First-principles data

Within DFT-HSE06, Fe2Pd7 [Fmmm, no. 69] (remark: doubtful: it includes the strain energy of another functional's geometry) is found to have an energy of formation of -0.34 eV/atom. AuAg2 [P-62m] was studied in DFT-PBEsol, where its density of states within about 0.4 eV of the Fermi level equals 0.273 states/eV per atom. V_{Ag}× (site 1 of 2) in Ag2CuSiS4 [I-4, no. 82] (calculated in a cell of 32 atoms) was studied in DFT-PBEsol (remark: doubtful: the average over energy may be far from the value at the Fermi level itself, and can even change the other way), where its density of states within about 0.4 eV of the Fermi level equals 0.593 states/eV per atom. Pt2PdSi4 [R-3m, no. 166] was studied in DFT-PBEsol, where its energy of formation equals -0.54 eV/atom. Within DFT-PBEsol, Ni_{Co} in Co2B [I4/mcm, no. 140] (1-in-16 replacement) is found to have a substitution energy of 0.04 eV. The (100) surface plane of ordered Mg0.6Zn0.4 [Immm, no. 71] (thickness t = 4.4 Å) was studied in DFT-PBEsol, where its surface energy equals 0.87 J/m2. Within DFT-HSE06, Ca2AgAu3Si2S8 [P2, no. 3] is found to have an onset of strong absorption (10 per μm) of 3.515 eV, a reflectance at 589 nm of 18.96 %, a refractive index at 589 nm of 2.542, an extinction coefficient at 589 nm of 0.003, a refractive index at 193 nm of 2.354 and an extinction coefficient at 193 nm of 1.437. Within RS-DDH, As substituting for V in tetragonal scheelite BiVO4 [I41/a] (1 in 4) is found to have a computed widest gap near the Fermi level of 3.392 eV and a computed gap between filled and empty levels of 3.392 eV. Within DFT-r2SCAN, C_{P} in V5P3 [P63/mcm, no. 193] (1-in-12 replacement) is found to have a substitution energy of 2.05 eV. Within DFT-PBEsol, Hf4Rh3Zn [I4/mmm, no. 139] is found to have an elastic constant C33 of 183.2 GPa, an elastic constant C44 of 51.07 GPa, a Poisson's ratio (Hill average) of 0.370, a longitudinal speed of sound in a polycrystal of 4.017 km/s, a transverse speed of sound in a polycrystal of 1.825 km/s and an elastic Debye temperature of 237.5 K. Within vdW-DF-cx, the (100) surface plane of Rb2MgCl2Br2 [I4/mmm, no. 139] (thickness t = 7.5 Å) (remark: doubtful: it includes the strain energy of another functional's geometry) is found to have a surface energy of 0.37 J/m2. Cu_{Al}× (next to 5 Al, 5 Co and 4 Cu) in Co2Cu2Al3 [I4mm, no. 107] (calculated in a cell of 35 atoms) was studied in MGGAC, where its density of states within about 0.4 eV of the Fermi level equals 0.431 states/eV per atom, its spin polarisation near the Fermi level equals -29.31 %, its net spin moment of the cell equals 9.419 μB and its largest spin moment on one atom equals 1.267 μB. Within DFT-PBEsol, Sb_{Te}× (4-fold site) in a sheet of Sb2Te5 (calculated in a cell of 35 atoms) is found to have a work function of 4.99 eV. The (11-20) surface plane of Au2Sn3 [R-3c, no. 167] (thickness t = 10.9 Å) was studied in DFT-r2SCAN, where its surface energy equals 0.68 J/m2. Within r2SCANh, Ag2Cd4Tl2S7Cl [Cm] (far pair) is found to have a computed widest gap near the Fermi level of 0.761 eV and a computed gap between filled and empty levels of 0.648 eV. cation-ordered rock-salt Li3NbO4 was studied in GW (G0W0@r2SCAN), where its computed widest gap near the Fermi level equals 6.180 eV and its computed gap between filled and empty levels equals 6.180 eV.